KCrSe₂ [R3̄m], (0001) biaxial strain, ε = +1.5%
functional: MACE-MPA-0 (machine-learned potential)
strain-induced change in total energy: 3.187 meV atom⁻¹
average in-plane stress (σ_xx + σ_yy)/2 (tensile > 0): 1.396 GPa